According to PBE0, tetragonal ZnGeP2 (space group #122) (lattice fixed to that of ZnGeAs2) has a calculated bandgap of 2.05 eV. In experiments on unstrained ZnGeP2 (I-42d), the band gap is 2.2 eV. According to HSE, orthorhombic Co3Al2Ge2 (space group #71) (ε_biax = +0.5% in the (100) plane) has a calculated bandgap of 0.00 eV.